Within WC, V₂HfN in #129 (same cell size and shape as HfTa₂N) (remark: doubtful) is found to have a density of states within about 0.2 eV of the Fermi level of 0.955 states/eV per atom, a spin polarisation near the Fermi level of 11.77 % and a largest spin moment on one atom of 1.403 μB.

Mo₂W₂TiC₅ in #156 was studied in WC, where its density of states within about 0.2 eV of the Fermi level equals 0.377 states/eV per atom, its spin polarisation near the Fermi level equals 13.28 % and its largest spin moment on one atom equals 0.387 μB.

Cu₅Co in #123 (under uniaxial strain of +2.25% in the [001] direction) was studied in HSE06, where its density of states within about 0.2 eV of the Fermi level equals 0.316 states/eV per atom, its spin polarisation near the Fermi level equals -21.94 %, its largest spin moment on one atom equals 2.307 μB, its energy relative to the unstrained cell equals 2.402 meV/atom and its uniaxial stress, positive in tension equals 2.768 GPa.

Within HSE06, PtMo in #51 (+2.4% [010]/[001] shear strain) is found to have a density of states within about 0.2 eV of the Fermi level of 0.402 states/eV per atom, a mean Fermi velocity of 5.764 10⁵ m/s, an energy relative to the unstrained cell of 3.932 meV/atom and a shear stress of 3.486 GPa.

Within r2SCAN, PtRh2Zn in Cmmm is found to have a density of states within about 0.2 eV of the Fermi level of 0.858 states/eV per atom and a mean Fermi velocity of 4.638 10⁵ m/s.

Within HSE06, HfBaSb₂ in #166 (same cell size and shape as BaHfAs₂) is found to have a density of states within about 0.2 eV of the Fermi level of 0.165 states/eV per atom and a mean Fermi velocity of 7.990 10⁵ m/s.

Cu₆Ge₂S in #189 was studied in PBEsol, where its density of states within about 0.2 eV of the Fermi level equals 0.285 states/eV per atom.

Al5As2Sb3 in R-3m (-3% biaxial strain in the (11-20) plane) was studied in optB86b-vdW, where its density of states within about 0.2 eV of the Fermi level equals 0.426 states/eV per atom and its mean in-plane stress, positive in tension equals -3.554 GPa.

Zr2N in Pnnm was studied in LAK, where its density of states within about 0.2 eV of the Fermi level equals 0.424 states/eV per atom and its energy relative to the P42/mnm structure equals -0.01 meV/atom.

Ta₂CN in #36 was studied in LDA, where its density of states within about 0.2 eV of the Fermi level equals 0.512 states/eV per atom.

MnMo₂W in #216 was studied in r2SCAN+SOC, where its density of states within about 0.2 eV of the Fermi level equals 0.887 states/eV per atom.

RuNb₂Ti in #216 (9 GPa) was studied in GW (G0W0@PBEsol), where its density of states within about 0.2 eV of the Fermi level equals 0.943 states/eV per atom and its mean Fermi velocity equals 4.528 10⁵ m/s.